First-principles data

Calculations on a surface Ta atom (bonded to 10 Ta, and to Cl and Hf of the adsorbate; 0.1 Å below the adsorbate-free surface's top heavy atom; one of 2 alike) beside intact adsorbed HfCl4 on bare Ta(110) surface (surface coverage 0.81 nm⁻²) with r2SCAN ΔSCF on r2SCAN+rVV10 geometries (remark: its lab check passed, but had no case like this; partly dissociated, with a bond stretched by over 18%) yield a Ta 4f7/2 binding energy (referenced to the Fermi level, calibrated to one measured line) of 21.70 eV, a Ta 4f7/2 chemical shift referenced to the substrate's own Ta 4f7/2 line of 0.14 eV, a Ta 4f7/2 initial-state shift vs. the substrate line of 0.14 eV and a final-state relaxation term in BE(Ta 4f7/2) − BE(substrate Ta 4f7/2) of 0.00 eV.
Calculations on the complex formed by a Cl dopant on a C site and a vanadium dopant on a Si site in 4H-SiC (P6₃mc, #186) (on the quasi-cubic site of C and the quasi-cubic site of Si, net spin 1 μB at charge +3 and 2 μB at charge +2) with DFT (r2SCAN) (remark: such values missed their lab check) yield an emission FWHM at 0 K for electron capture in charge state +3 of 0.37 eV.
With RPBE-D3//r2SCAN+rVV10, we obtain for B2H6 adsorbed on Ge(100)-(2×1), with one OH and one H on each dimer, and every OH on the same side of the row (coverage 0.78 per nm², intact) (remark: not checked against measurements) an adsorption energy (negative if bound) of -0.29 eV.
With binary-encounter-Bethe (BEB) theory on G0W0 levels//ωB97X-D3(BJ), we obtain for gaseous NbOF2 (name: difluorooxoniobium) (remark: not checked against measurements) a Maxwell-averaged electron ionisation rate coefficient ⟨σv⟩ at Te = 2 eV of 1.3e-16 m³/s, a Maxwell-averaged electron ionisation rate coefficient ⟨σv⟩ at Te = 3 eV of 1.1e-15 m³/s, a Maxwell-averaged electron ionisation rate coefficient ⟨σv⟩ at Te = 5 eV of 7.9e-15 m³/s and a Maxwell-averaged electron ionisation rate coefficient ⟨σv⟩ at Te = 10 eV of 4.6e-14 m³/s.
With RPBE on rescaled r2SCAN geometries, we obtain for a free-standing 0.6 nm diameter [100] nanowire of ScAl (Pm-3m) (5 atoms per repeat, as Al3Sc2, 300 K, current along the wire) (remark: not checked against measurements; functionals differ widely on its moments) a ballistic conductance at E − EF = -0.2 eV of 0.977 G₀, a ballistic conductance at E − EF = -0.1 eV of 1.92 G₀, a ballistic conductance at E − EF = +0.1 eV of 2.23 G₀ and a ballistic conductance at E − EF = +0.2 eV of 2.96 G₀.
With LAK with a full core hole on r2SCAN geometries, we obtain for an O atom (neighbours Ga at 1.86 Å (which has 4 O), Ga at 1.90 Å (4 O), Zn at 1.93 Å (4 O)) in amorphous Ga-Zn oxide (Ga:Zn = 1:1) (defect-free, quenched sample 7, 1 eV broadening, energy scale calibrated to ZnO's measured peak) (remark: not checked against measurements; a learned potential made the glass) an O K-edge absorption cross section at the 1st of 2 peaks of 1.44 Mb and an absolute height of the 2nd of 2 peaks in the oxygen K-edge absorption spectrum of 0.91 Mb.
With r2SCAN on r2SCAN+rVV10 geometries, we obtain for a Si atom (bonded to 3 Cl and Si; one of 2 alike) of intact adsorbed Si2Cl6 on clean AlN(101̄0) slab (surface coverage 1.08 nm⁻²) (remark: at best metastable, as a reacted form is lower; less sure, as electrons probably drifted into a level that the hole pulls down) a net Bader charge of the core-ionized silicon atom, core-hole charge included of 1.30 e and a Bader electrons gained by the adsorbate upon core-hole creation (overestimates the charge transfer) of 0.29.
With DFT (r2SCAN), we obtain for an O atom (bonded to 1 In, 1 Ga and 2 Zn; 3.27 Å from the defect) at an O vacancy holding one H (charge +1; as H on metal; the missing O was bonded to 1 In, 1 Ga and 2 Zn; nearest metals Zn at 1.8 Å, Zn at 1.9 Å, In at 2.2 Å, Ga at 2.3 Å and Zn at 3.4 Å) in amorphous 2:1:3 indium-gallium-zinc oxide (remark: such values missed their lab check; a learned potential made the glass) a ¹⁷O quadrupole coupling constant (C_Q) of 2.32 MHz and an asymmetry ηQ of the quadrupole coupling tensor of 0.82.
With PW6B95-D3(BJ)//ωB97X-D3(BJ), we obtain for the reactant complex (RC) for the ligand-exchange reaction Mo(CH₃)₂F₄ + Al(CH₃)₃ → Mo(CH₃)₃F₃ + Al(CH₃)₂F in the gas phase (multiplicity = 1) (remark: not checked against measurements) a ΔH(298 K) relative to separated reactants of -62.7 kJ mol⁻¹.
Calculations on a near-interface V_Si decorated with H at the Si₂N₂O–Si(001) interface (3.5 Å from interface 1 on the Si side) with hybrid DFT (HSE06) (remark: one site in one model; shallow levels aren't counted; a broken-symmetry spin state) yield a stable charge state q for EF = EV (Si) of 1 e and a stable charge state with the Fermi level at the conduction band minimum of Si of -2 e.
With r2SCAN+rVV10, we obtain for the reaction Zr-O + H2S → Zr-SH + H-O of one molecule with one Zr-O bond in vitreous ZrO₂ (one typical bond, r = 2.18 Å, θ(Zr–O–Zr) = 102°/103° to it, nearest neighbors of attacked Zr: 7 O, of leaving O: 3 Zr) (remark: not checked against measurements; a learned potential made the glass; other bonds change too; the search is unsure in glasses with a metal) a pre-reaction complex (PRC) formation energy from the free gas molecule and the empty glass host of 3.49 eV.
With optB88-vdW//rev-vdW-DF2, we obtain for *CHNH₂ → *CNH₂ + *H on Mo₅Si₃(110) (Si-terminated) (remark: not checked against measurements) a ΔrE for separately adsorbed species of -0.45 eV.
With DFT-PBEsol, we obtain for zinc blende AlN co-doped with 12.5% Zn and 4.17% W on the cation sites (cell and ions relaxed to zero stress, single Al₄₀Zn₆W₂N₄₈ SQS cell) (remark: not checked against measurements) an a-axis lattice constant of 4.421 angstrom.
With DD-PBE0 on HSE06 geometries, we obtain for an In_C center in cubic diamond (C) (charge 0, spin 1/2, about C3v symmetry, nucleus: In with 12 C at 1.89 to 2.61 Å, part of the defect, 1.95 Å from the atom with the most spin) an indium-115 quadrupole coupling constant eQV_zz/h of 787 MHz and a site spin magnetisation (Voronoi-cell integration) of 0.077 electrons.
Calculations on the reaction Ru(chd)(CO)3* → Ru(chd)(CO)2* + CO* on Al-terminated RuAl(100) precovered with 22.3 Ru per nm² (1.61 nm² cell, chd: 1,3-cyclohexadiene) with r2SCAN+rVV10//rev-vdW-DF2 (remark: the same calculation in rev-vdW-DF2 missed its lab check on clean surfaces' barriers; the barrier may be too high, as the path starts above the reactants' lowest state; may include the slab's own magnetism; the search may have missed a lower arrangement of the layer) yield an apparent activation barrier, referenced to the gas-phase reactant of -5.01 eV.
With hybrid DFT (HSE06), we obtain for N_O defect near the interface between amorphous Al₂O₃ and the amorphous InGa₃Zn₂O₈ beneath it (site in the amorphous Al₂O₃ film, 1.2 Å off interface 1, bonds to 2 aluminum and 1 gallium) (remark: one site in one model; includes a wider rearrangement of the stack; not converged with the cell's size; this method missed its lab check) an effective correlation energy U_eff at charge state +2 of 0.27 eV.